{"compound": "HfMgTe2", "space_group": "No. 194", "method": "PET-OMat-S (machine-learned potential)", "remark": "without LO-TO splitting", "highest optical phonon frequency at Γ [cm⁻¹]": 243}